Within GGA-PBEsol, TaPd2 [Immm] is found to have a formation energy of -0.49 eV per atom.
tetragonal La<sub>5</sub>Ag<sub>4</sub>Zn [#123] was studied in PET-OMAD-S (machine-learned potential) (remark: doubtful: it relaxed to a cell whose proportions differ from the given one's by over 8%), where its formation energy equals -0.34 eV per atom.
Within r²SCAN+rVV10, cubic NiTaF<sub>6</sub> [#225] is found to have a formation energy of -2.82 eV per atom.
Within MS1, ordered Sr0.5Ca0.5Y2O4 [F-43m, #216] is found to have a formation energy of -3.51 eV per atom.
tetragonal Cd<sub>3</sub>S<sub>2</sub>Se [#115] was studied in GGA-PBEsol, where its formation energy equals -0.60 eV per atom.
cubic LiZrPdTl [#215] was studied in r²SCAN+rVV10 (remark: doubtful: it includes the strain energy of another functional's geometry), where its formation energy equals -0.38 eV per atom.
Within MACE-MPA-0 (machine-learned potential), rhombohedral cadmium germanium nitride [#166] is found to have a formation energy of 0.68 eV per atom.
Within PET-OMat-S (machine-learned potential), tetragonal Hf<sub>3</sub>Ti<sub>3</sub>Ni<sub>4</sub>Zn<sub>2</sub> [#107] (I4mm order with 78% unlike pairs) is found to have a formation energy of -0.30 eV per atom.
Within r²SCAN-L, rhombohedral W<sub>2</sub>Hf<sub>3</sub>C<sub>5</sub> [#166] (remark: doubtful: it includes the strain energy of another functional's geometry) is found to have a formation energy of -0.60 eV per atom.
tetragonal Mn<sub>3</sub>PdNi<sub>4</sub> [#139] was studied in GGA-PBEsol, where its formation energy equals -0.01 eV per atom.
MgTiZn [P4/nmm] was studied in HSE06 hybrid DFT, where its formation energy equals -0.08 eV per atom.
ReMo3S2Se4Te2 [P3m1] was studied in GAM (remark: doubtful: it includes the strain energy of another functional's geometry), where its formation energy equals -0.11 eV per atom.
Within BEEF-vdW, tetragonal Cr<sub>3</sub>Ni<sub>2</sub> [#123] (remark: doubtful: it includes the strain energy of another functional's geometry) is found to have a formation energy of 0.24 eV per atom.
tetragonal MgZn<sub>2</sub>S<sub>2</sub>Se [#107] was studied in PET-OMAD-S (machine-learned potential), where its formation energy equals -0.81 eV per atom.
SrIr2SiGe [I4mm] was studied in r2SCAN meta-GGA, where its formation energy equals -0.84 eV per atom.
Ca4Sn3O10 [I4/mmm] was studied in N12, where its formation energy equals -2.18 eV per atom.
tetragonal Rb<sub>2</sub>MoOCl<sub>5</sub> [#107] was studied in r2SCAN meta-GGA, where its formation energy equals -1.84 eV per atom.
Within RPA@r²SCAN, CsNbS3 [Amm2] (remark: doubtful: it includes the strain energy of another functional's geometry) is found to have a formation energy of -1.25 eV per atom.
Within GGA-PBEsol, MnRu5Si4 [P4/mmm] (remark: not the ground state) is found to have a formation energy of -0.58 eV per atom.
Within HSE06 hybrid DFT, monoclinic Pt<sub>2</sub>GaS<sub>3</sub> [#8] (remark: doubtful: it includes the strain energy of another functional's geometry) is found to have a formation energy of -0.44 eV per atom.
Within DFT-LDA, tetragonal PtPd<sub>2</sub>Cu [#123] is found to have a formation energy of -0.07 eV per atom.
monoclinic C<sub>4</sub>H<sub>7</sub>BrClNS<sub>2</sub> [#9] was studied in r²SCAN+SOC (remark: doubtful: it includes the strain energy of another functional's geometry), where its formation energy equals -0.15 eV per atom.
Within HSE06 hybrid DFT, monoclinic MgIn [#12] (remark: doubtful: it includes the strain energy of another functional's geometry) is found to have a formation energy of -0.10 eV per atom.
Within GGA-PBEsol, perovskite zinc metagermanate [#62] is found to have a formation energy of -1.60 eV per atom.